* carbon on oxygen's site with extra hydrogen near the interface of amorphous SiO2 on amorphous InGaZnO4, model 2, 1.9 Å into the amorphous InGaZnO4 from interface 1: TASK (remark: one site in one model; shallow levels aren't counted; the passivant doesn't stay bonded at the defect; includes a wider rearrangement of the stack; its depth differs with its charge) stable defect charge at EF − EV = 0, with EV that of a-InGaZnO4 7 e, stable charge state at the CBM of amorphous InGaZnO4 -1 e